{"formula": "bixbyite indium sesquioxide", "sg": "Ia-3, #206", "case": "N on the O site next to N on the O site, charge +2, spin 1, about C2 symmetry, nucleus: In with 6 O at 2.12 to 2.23 Å, 4.83 Å from the atom with the most spin, mean of 2 alike", "xc": "r2SCAN on HSE06 geometries", "remark": "the isotropic part lacks core polarization", "A_iso(¹¹⁵In) [MHz]": 8.34, "¹¹⁵In dipolar hyperfine coupling T (A∥ = A_iso + 2T) [MHz]": 0.58}